Simulation summary

| formula | system | functional | remark | result |
|---|---|---|---|---|
| amorphous InGaZnO_x (In/Ga/Zn molar ratio 1/2/1) | Zn atom (bonded to 5 O; to 4 O without the defect; 3.97 Å from the defect) at an O vacancy holding one H (charge -1; as H on metal; the missing O was bonded to 3 Ga; nearest metals Ga at 1.4 Å, Zn at 2.0 Å, Ga at 2.3 Å, Zn at 3.0 Å and Ga at 3.2 Å) | LAK on r²SCAN geometries | such values missed their lab check; a learned potential made the glass; metals trap two of the electrons, and in HSE06 such forms are almost never as stable as charge +1; the sign means little, as η is near 1 | ⁶⁷Zn C_Q 32.8 MHz |
| atomic Cl adsorbed on Si0.5Ge0.5(100), with OH on each dimer's Si and H on its Ge, on alternate sides of the row | coverage 0.82 per nm² | r²SCAN+rVV10 | one random arrangement of the alloy; a bond of the surface opens | E_def(surface) 2.74 eV; adsorbate-slab interaction energy, excluding deformation energies -5.10 eV; nonlocal dispersion contribution to the adsorption energy -0.16 eV; ΔZPVE upon adsorption 0.03 eV; largest harmonic wavenumber of the adsorbed species 508 cm-1 |
| amorphous InGaZnO_x (In/Ga/Zn molar ratio 1/1/4) | O atom (bonded to 1 In, 1 Ga and 1 Zn; 3.44 Å from the defect) at an O vacancy (charge 0; the missing O was bonded to 1 In and 3 Zn; nearest metals Zn at 1.5 Å, Zn at 1.7 Å, Zn at 1.8 Å, In at 2.3 Å and Zn at 3.3 Å) | HSE06 on r²SCAN geometries | such values missed their lab check; a learned potential made the glass | ¹⁷O quadrupole coupling constant (C_Q) 5.49 MHz |
| amorphous SiO2 with 4.1 OH per nm² | tetrakis(dimethylamido)hafnium adsorbed on a full inhibitor layer of 1,3-dimethylimidazol-2-ylidene (bound by IMe + H* → C5H9N2*; 0.7 per nm²), 1.45 nm² cell | transition-state theory on ωB97M-V//r²SCAN+rVV10 | not checked against measurements; one patch of a glass that a learned potential made; the slab has a lower form; with estimated vibrations | Arrhenius desorption activation energy of the intact molecule at 250 °C 1.35 eV; log10 of the rate constant for non-dissociative desorption in s⁻¹ at 150 °C 6.1; log10 of the rate constant for non-dissociative desorption in s⁻¹ at 250 °C 9.2; log10 of the rate constant for non-dissociative desorption in s⁻¹ at 350 °C 11.3 |